## Fe16SiC4 (space group C2/m)
DFT (r2SCAN) results
formation enthalpy: 0.05 eV atom⁻¹

## KCrP$_{2}$Se$_{5}$S$_{2}$ (space group C2)
r²SCAN+rVV10 shifted to the HSE06 gap results
RI (λ = 589 nm, ⊥ ab plane): 2.48
n (E ∥ b, λ = 589 nm): 2.80
a-axis refractive index at 589 nm: 2.81

## Lu$_{5}$Ge$_{3}$O (space group P6$_{3}$/mcm)
DFT (r2SCAN) results
wavelength at the reflectance minimum: 560 nm
reflectivity at the bottom of the spectral dip: 40 %

## Sc$_{3}$MgIr$_{8}$ (space group P3m1)
DFT (r2SCAN) results
plasma frequency ω$_{p}$: 2.34 eV
Fermi velocity v$_{F}$ (rms): 2.97 ×10⁵ m/s
ρλ: 29.1 ×10⁻¹⁶ Ω m²
ħω_p,min: 2.22 eV
largest intraband plasma frequency: 2.39 eV
resistivity scaling figure of merit ρλ for the best axis: 28.1 ×10⁻¹⁶ Ω m²

## MnFe$_{2}$Sn$_{3}$ (space group Cmmm)
DFT (r2SCAN) results
local magnetic moment on Mn: 3.24 Bohr magnetons
local magnetic moment on Fe: 2.53 Bohr magnetons

## RhPd$_{3}$Pt$_{2}$ (space group P4/mmm)
DFT (r2SCAN) results
color coordinate L*: 89
colour parameter a*: 0.00
b* coordinate in CIELAB colour space: 4
CIE 1976 a,b chroma: 4

## Sn$_{3}$SeS$_{2}$ (space group P$\bar{3}$m1)
r²SCAN+rVV10 results
Sn 5s orbital occupancy per atom: 1.9
Sn 5s-band center vs. E$_{F}$ (occupied states): -6.35 eV
Sn 5p orbital occupancy per atom: 1.7
Se 4p orbital occupancy per atom: 4.5
Se 4p-band center vs. E$_{F}$ (occupied states): -3.75 eV
S 3p orbital occupancy per atom: 4.6

## La$_{4}$Pd$_{3}$Sb$_{8}$ (space group P$\bar{4}$m2)
r²SCAN+rVV10 results
color coordinate L*: 71
colour parameter a*: 3
b* coordinate in CIELAB colour space: 4
CIE 1976 a,b chroma: 5

## IrPd$_{5}$ (space group P$\bar{6}$m2)
DFT (r2SCAN) results
ρλ along the worst axis: 12.3 ×10⁻¹⁶ Ω m²
spin polarization of the current: 0.0 %

## C$_{12}$H$_{8}$N$_{2}$O$_{4}$S$_{2}$ (space group C2/c)
r²SCAN + spin-orbit coupling results
VB spin splitting: 0.00 meV
α (VB spin splitting): 0.00 eV Å
conduction-electron spin splitting: 0.00 meV
spin-splitting parameter α of the conduction band: 0.00 eV Å

## Cs2Sn2SeS2 (space group C2/m)
r²SCAN+rVV10 shifted to the HSE06 gap results
computed onset–gap separation (E$_{onset}$ − E$_{gap}$): 0.20 eV
photon energy at which the direct absorption coefficient reaches 10 μm⁻¹: 1.79 eV
α$_{direct}$ at λ = 589 nm: 19 per μm
ideal solar conversion efficiency of a 0.5 micron thick PV cell without phonon-assisted absorption: 25.0 %

## Y$_{2}$Pd$_{4}$Zn$_{3}$ (space group Cmce)
DFT (r2SCAN) results
ε$_{2}$ at 0.5 eV excluding the intraband (Drude) term: 98
ε$_{2}$ at 0.75 eV excluding the intraband (Drude) term: 72
ε$_{2}$ at 1 eV excluding the intraband (Drude) term: 42
ε$_{2}$ at 1.25 eV excluding the intraband (Drude) term: 30
ε$_{2}$ at 1.5 eV excluding the intraband (Drude) term: 22
ε$_{2}$ at 2 eV excluding the intraband (Drude) term: 16